First-principles data

GeH4 on fluorinated rutile TiO2(110) (5.2 terminal F and 5.2 bridging F per nm²), adsorbed as the whole molecule, 0.87 per square nanometre
functional: r2SCAN+rVV10
remark: the surface is metastable, as it has a lower form; at best metastable, as a reacted form is lower in r2SCAN+rVV10
q_ads (Bader, net): 0.03 e
vacuum-level change caused by the adsorbate: -0.04 eV

W(CO)6 adsorbed on bare InP(110), coverage 0.68 per nm², intact
functional: r2SCAN+rVV10
q_ads (Bader, net): -0.06 e
vacuum-level change caused by the adsorbate: -0.40 eV

CH3C(CH2)(CH3)N on B-precovered Mo(110) (23.2 B/nm²), A = 1.12 nm²
functional: rev-vdW-DF2
total net Bader charge summed over the adsorbate atoms: -1.88 e
adsorption-induced work function shift Δφ: -0.90 eV
ω_max of the adsorbate (harmonic): 3044 1/cm

adsorbed SiH3SiH2 on Si-terminated NbSi2(10-12) carrying 6.5 pre-adsorbed Br per nm², A = 1.53 nm²
functional: rev-vdW-DF2
remark: the surface itself rearranges; the layer rearranges into a higher form than its reference, and a lower one may exist; an adsorbed state may be short-lived
total net Bader charge summed over the adsorbate atoms: -0.36 e
adsorption-induced work function shift Δφ: 0.04 eV
ω_max of the adsorbate (harmonic): 2211 1/cm

Ru(dmpd)2 adsorbed on Ru(0001) precovered with 0.6 dmpd per nm², 1.59 nm² cell, dmpd: 2,4-dimethylpentadienyl
functional: rev-vdW-DF2
total net Bader charge summed over the adsorbate atoms: -0.26 e
adsorption-induced work function shift Δφ: -0.80 eV
ω_max of the adsorbate (harmonic): 3095 1/cm

Ir(CO)3(ads) on Ir(100)
functional: rev-vdW-DF2
total net Bader charge summed over the adsorbate atoms: -0.23 e
adsorption-induced work function shift Δφ for a surface area of 1.19 nm² per adsorbate: 0.24 eV
ω_max of the adsorbate (harmonic): 2024 1/cm

CH3 adsorbed on silicon-terminated IrSi(011) (lattice axes b < a < c) with a precoverage of 19.1 Ir per nm², A = 1.57 nm²
functional: rev-vdW-DF2
remark: an adsorbed state may be short-lived
total net Bader charge summed over the adsorbate atoms: -0.07 e
adsorption-induced work function shift Δφ: -0.21 eV
ω_max of the adsorbate (harmonic): 3031 1/cm

Ni(CO)4 adsorbed on Ni-terminated δ-Ni2Si(100) (axes b < a < c) precovered with 13.4 Si per nm², A = 1.05 nm²
functional: rev-vdW-DF2
remark: the surface itself rearranges
total net Bader charge summed over the adsorbate atoms: -2.32 e
adsorption-induced work function shift Δφ: 0.08 eV
ω_max of the adsorbate (harmonic): 2055 1/cm

Al(N(CH3)2) adsorbed on Al-terminated NiAl(100)
functional: rev-vdW-DF2
total net Bader charge summed over the adsorbate atoms: -0.47 e
adsorption-induced work function shift Δφ for a surface area of 1.0 nm² per adsorbate: -0.52 eV
ω_max of the adsorbate (harmonic): 3000 1/cm

adsorbed CHOH on Me-amd-precovered (2.5 nm⁻²) Rh(111), 1.57 nm² cell, Me-amd: N,N'-dimethylacetamidinate
functional: rev-vdW-DF2
total net Bader charge summed over the adsorbate atoms: -0.20 e
adsorption-induced work function shift Δφ: 0.08 eV
ω_max of the adsorbate (harmonic): 3256 1/cm

adsorbed Cl atom on the mixed Al–Ir termination of IrAl(110) in the presence of preadsorbed I (3.9 atoms nm⁻²), A = 1.02 nm²
functional: rev-vdW-DF2
total net Bader charge summed over the adsorbate atoms: -0.65 e
adsorption-induced work function shift Δφ: 0.28 eV
ω_max of the adsorbate (harmonic): 232 1/cm

SiH3SiHSiH3 adsorbed on Si-terminated tetragonal MoSi2(112) precovered with 8.1 Cl per nm², 1.24 nm² cell
functional: rev-vdW-DF2
remark: the surface itself rearranges; the layer rearranges into a higher form than its reference, and a lower one may exist; the layer has a lower arrangement that the search missed; may include a further rebuilding of the surface
total net Bader charge summed over the adsorbate atoms: 0.22 e
adsorption-induced work function shift Δφ: -0.07 eV
ω_max of the adsorbate (harmonic): 2215 1/cm

SiH3SiHSiH3 adsorbed on the Si-terminated NiSi2(111) surface precovered with 15.6 Si atoms/nm², A = 1.15 nm²
functional: rev-vdW-DF2
remark: the surface itself rearranges; the layer rearranges into a lower form than its reference
total net Bader charge summed over the adsorbate atoms: 0.10 e
adsorption-induced work function shift Δφ: -0.44 eV
ω_max of the adsorbate (harmonic): 2153 1/cm

chlorine atom adsorbed on Ni/Si-terminated NiSi (111) at a PF3 precoverage of 2.6 per nm², A = 1.16 nm²
functional: rev-vdW-DF2
total net Bader charge summed over the adsorbate atoms: -0.73 e
adsorption-induced work function shift Δφ: 0.07 eV
ω_max of the adsorbate (harmonic): 309 1/cm

Al/Ru-terminated RuAl(110) with adsorbed cyclo-C(CH2CH3)CH2CH2CHCH
functional: rev-vdW-DF2
total net Bader charge summed over the adsorbate atoms: -0.40 e
adsorption-induced work function shift Δφ for a surface area of 1.01 nm² per adsorbate: -0.91 eV
ω_max of the adsorbate (harmonic): 3019 1/cm

atomic O on Si-terminated Mo3Si(110) with 17.7 O per nm² preadsorbed, A = 1.35 nm²
functional: rev-vdW-DF2
remark: the surface itself rearranges; the layer rearranges into a lower form than its reference; the layer has a lower arrangement that the search missed; may include a further rebuilding of the surface
total net Bader charge summed over the adsorbate atoms: -1.36 e
adsorption-induced work function shift Δφ: -0.08 eV
ω_max of the adsorbate (harmonic): 582 1/cm